Simulation summary

We ran PBEsol ΔSCF on r²SCAN+rVV10 geometries on a surface N atom (bonded to 2 H and Si, and to Hf of the adsorbate; donating an H bond to Cl, donating an H bond to N; level with the adsorbate-free surface's top heavy atom; one of 2 alike) beside intact adsorbed HfCl4 on β-Si$_{3}$N$_{4}$(10$\bar{1}$0) surface with 4.5 NH$_{2}$ and 4.5 NH groups per nm² (adsorbate coverage of 0.76 per nm²) (remark: its lab check passed, but had no case like this) and found that its N 1s XPS peak position on a binding-energy scale zeroed at the adsorbate-free surface's vacuum level and calibrated with one measured line is 402.71 eV and its E$_{B}$(N 1s) − E$_{B}$(substrate N 1s) is 1.23 eV.